HSE06 on r²SCAN geometries gives an O atom (of a hydroxyl; neighbours Zn at 1.99 Å (which has 4 O), In at 2.17 Å (5 O), In at 2.59 Å (6 O); H at 1.010 Å; 1.01 Å from the defect) at interstitial H (charge +1; as a hydroxyl; nearest metals Zn at 2.4 Å, In at 2.6 Å, In at 2.7 Å, Zn at 2.8 Å and Ga at 2.9 Å) in amorphous In-Ga-Zn-O (In:Ga:Zn = 2:2:1) (remark: such values missed their lab check; a learned potential made the glass) a C_Q (e²qQ/h) of ¹⁷O of -3.44 MHz and a η_Q of 0.43. r²SCAN (VASP) gives N on Si's site at the coherent twin boundary on (111) in Si (space group Fd-3m) (charge +1) a QTAIM charge of N in the site adjacent to the fault plane of -2.1 e, a d_min(N–Si) at the site closest to the fault plane of 2.024 Å, an off-center displacement of N at the site closest to the fault plane of 0.02 Å, a Q_Bader(N), far from the fault of -2.1 e, a minimum N–Si distance far from the fault plane of 2.021 Å and an off-center displacement of N far from the fault of 0.00 Å. transition-state theory on optB88-vdW//r²SCAN+rVV10 gives the reaction [C2H3O2]* + HfCl4 → Cl* + [C2H3O2]HfCl3* at a full inhibitor layer of acetic acid (bound by AcOH + OH* → C2H3O2* + H2O; 3.8 per nm²) on model Ru native oxide: disordered RuO2 overlayer on Ru(0001), 3.8 OH per nm² (1.57 nm² cell, gas at 10 Pa) (remark: not checked against measurements; from a constrained structure, not a true saddle; its electronic state is in doubt; one patch of a glass that a learned potential made; with estimated vibrations) a log10 of the rate constant from the adsorbed state in s⁻¹ at 250 °C of -6.5. r²SCAN+rVV10 predicts that a free-standing (101) film of 8 cation layers cut from polar orthorhombic (Pmn21) HfO2 (indexed on a 3.4 × 5.1 × 3.8 Å cell, bare, faces named by its polarization as cut) (remark: not checked against measurements; the film left that phase as it relaxed, and what it became depends on the search) has an interlayer spacing between cation layers 1 and 2 (numbered from the positively polarized surface) of 2.718 Å, an interlayer spacing between cation layers 2 and 3 (numbered from the positively polarized surface) of 2.624 Å, an interlayer spacing between cation layers 3 and 4 (numbered from the positively polarized surface) of 2.635 Å, an interlayer spacing between cation layers 4 and 5 (numbered from the positively polarized surface) of 2.631 Å, an interlayer spacing between cation layers 5 and 6 (numbered from the positively polarized surface) of 2.596 Å and an interlayer spacing between cation layers 6 and 7 (numbered from the positively polarized surface) of 2.571 Å. ωB97M(2) with measured sublimation enthalpies gives the reaction Rh(hfac)(CO)2(g) + 1/2 SiH4(g) → Rh(s) + 1/2 SiH3OC(CF3)(CHC(CF3)(O))(g) + 1/2 Hhfac(g) + 2 CO(g) (Hhfac: hexafluoroacetylacetone (enol), hfac: hexafluoroacetylacetonate) (remark: the same calculation in ωB97M-V missed its lab check) a heat of reaction at 298 K (ΔH) of 0.51 eV. optB88-vdW//rev-vdW-DF2 predicts that the reaction Si(CH3)3(N(C(CH3)(NCH(CH3)2))(CH(CH3)2))* → iPr-amd* + Si(CH3)3* on Cu(111) (iPr-amd: N,N'-diisopropylacetamidinate) (remark: the same calculation in rev-vdW-DF2 missed its lab check; the surface itself rearranges) has an energy barrier for the surface reaction from the adsorbed initial state of 1.59 eV and an apparent activation energy relative to the gas-phase reactant of 0.49 eV. HSE06 ΔSCF on r²SCAN+rVV10 geometries predicts that a surface Si atom (bonded to 3 Ge, and to C of the adsorbate; 0.4 Å below the adsorbate-free surface's top heavy atom) beside reacted AlEt3 (split into C4H10Al (on Ge) and C2H5 (on Si)) on adsorbate-free (100) surface of Si0.5Ge0.5 with p(2×2)-ordered tilted dimers (coverage 0.82 per nm²) (remark: its lab check passed, but had no case like this; one random arrangement of the alloy; other products may be lower) has a Si 2p3/2 BE (vs. E_vac of the adsorbate-free surface, one-point calibration to experiment) of 104.23 eV and a Si 2p3/2 chemical shift referenced to the substrate's own Si 2p3/2 line of 0.00 eV. r²SCAN ΔSCF on r²SCAN+rVV10 geometries predicts that a C atom (in C3H9Si; bonded to 3 H and Si; one of 3 alike) of the adsorbed product of the step O-H* + SiMe3(NMe2) → O-SiMe3* + HNMe2 on TMS-functionalized α-cristobalite SiO2(101) with 2.4 O-TMS and 2.4 OH per nm² (coverage 0.61 per nm²) (remark: its lab check passed, but had no case like this; one of several forms of this termination; the product may have lower forms) has a C 1s BE (vs. E_vac of the adsorbate-free surface, one-point calibration to experiment) of 288.82 eV.